DFT results

downeyite (selenium dioxide), under uniaxial strain of -3.6% in the [100] direction, other dimensions fixed
functional: GW (G0W0 from r2SCAN)
computed band gap: 5.33 eV

TiNb2MoS8 in Imm2, No. 44, P = 0.5 GPa
functional: rev-vdW-DF2
volume: 18.6 Å³/atom

CaCuAl4Ge2 in R-3m, No. 166
functional: PET-OMat-S (machine-learned potential)
remark: without LO-TO splitting
highest zone-center phonon frequency: 293 cm-1

PbGe2Si5 in Pmm2, at 8 GPa
functional: r2SCAN+rVV10
reflectance at 589 nm: 40.66 %
refractive index at 193 nm: 1.044
extinction coefficient at 193 nm: 2.842